First-principles data

formula & symmetry & theory & remark & result \\
\hline
SrMoS4 & I41/a & r2SCAN+D3(BJ)-ATM & doubtful & mean electronic relative permittivity 6.371; long-wavelength refractive index (mean over directions) 2.524 \\
AuAlSnS$_{4}$ & I$\bar{4}$, No. 82 & HISS & - & mean electron effective mass 0.25 electron masses \\